We ran r²SCAN on Ti2(PO4)2(SeO4) [Cc, no. 9] and found that its n(O 2p) per atom summed over filled states is 4.9 and its barycentre of the filled part of the O 2p band referenced to the valence band edge E_v is -2.84 eV.
When La2Pt15Au2 [R-3m, no. 166] is calculated with r²SCAN, the L* is 82, the CIE a* is 1, the CIELAB yellow-blue coordinate b* is 2 and the C* is 2.
When Y3RuGe2 [Pnma] is calculated with r²SCAN, the (ρλ)_max (worst transport axis) is 116 ×10⁻¹⁶ Ω m².
When Ruddlesden-Popper SrLa2Al2O7 [I4/mmm, no. 139] is calculated with r²SCAN, the hole eff. mass (ab plane) is 1.2 m_e and the hole effective mass along the c axis is 43 m_e.
We ran HSE on FeP3O9 (ferric metaphosphate) [P212121, no. 19] and found that its calculated minimum vertical gap between the valence and conduction bands is 4.42 eV.
When Rb2Tl2Te2S [C2/m, no. 12] is calculated with r²SCAN+rVV10, the solar absorptance at zero transmittance is 64 %, the T_lum (film thickness 10 nm) is 67 %, the spectral width of the hyperbolic regime is 0.71 eV and the mean interband ε″ (800–2500 nm) is 12.
We ran r²SCAN+U on Ba3Bi2FeO9 [P-3m1, no. 164] and found that its rigidity modulus is 75.5 GPa, its Young's modulus E is 191 GPa, its Poisson coefficient is 0.26, its density ρ is 7.64 g/cc, its B is 133 GPa and its Ranganathan–Ostoja-Starzewski anisotropy index is 0.00.
We ran r²SCAN on Ba2Pd3Ga5 [Ibam, no. 72] and found that its D(E_F) is 0.42 per eV per atom.
We ran r²SCAN on Sc4OsHg3 [P4/mmm] and found that its shortest Sc–Os bond length is 2.79 Å and its shortest Sc–Hg bond length is 3.02 Å.
When AgMoSbO6 [P-31c, no. 163] is calculated with r²SCAN, the hole eff. mass (ab plane) is 1.8 m_e and the hole effective mass along the c axis is 1.4 m_e.
We ran r²SCAN on Y8Sn5Bi [I-4, no. 82] and found that its total spin moment (SOC included) is 0.92 μB per formula unit.
When Cs3CoCl5 [I4/mcm, no. 140] is calculated with r²SCAN+U+rVV10, the rigidity modulus is 9.5 GPa, the Young's modulus E is 23.8 GPa, the Poisson coefficient is 0.26, the density ρ is 3.54 g/cc, the B is 16.5 GPa and the Ranganathan–Ostoja-Starzewski anisotropy index is 0.65.